DFT results

formula	space group	functional	result
Li2CdTiO4 (lithium cadmium titanium oxide)	I-4	MS-PBEl	hole mass (harmonic mean over directions) 2.562 m_e
Cs2H6GeO6	R-3	r2SCAN	bulk modulus 19 GPa